Computed values

Crystal; Method; Remark; Minimum Hf-Hf distance [Å]
(112̄6)[11̄00] symmetric tilt grain boundary of hcp Hf; DFT (r2SCAN); a lower structure may exist; 2.84